First-principles data

ωB97X-D3(BJ) gives the gas-phase reaction Mo(MeCp)(CO)2(NO) + Si(NH2)4 → Mo(NHSi(NH2)3)(CO)2(NO) + MeCpH (second reactant: a molecular model of an amino group; surface modeled: silicon nitride; MeCpH: 1-methylcyclopentadiene) a Mo–C interatomic distance for the bond that reacts in the first reactant of 2.33 Å, a Mayer bond order in reactant 1 of the Mo–C bond involved in the reaction of 1.75, a Hirshfeld partial charge on the Mo atom of the first reactant of 0.35 e, a r(H-N) for the reacting bond of reactant 2 of 1.01 Å and a Mayer's bond order for the reacting hydrogen-nitrogen bond in the second-listed reactant of 0.95.